DFT results

the learned potential PET-MAD (on structures that it relaxed and DFT didn't) predicts that spinel MgIn2O4 (ion: Mg, by: vacancy) has a MLIP energy barrier for magnesium migration via the vacancy mechanism of 0.52 eV and an activation energy for magnesium migration in all three dimensions by the vacancy mechanism, from a machine-learned interatomic potential of 0.52 eV.

a learned potential (on structures that it relaxed and DFT didn't) gives Y2MgSe4 spinel (ion: Mg, by: vacancy, directions: 1) a MLIP energy barrier for magnesium migration via the vacancy mechanism of 0.39 eV.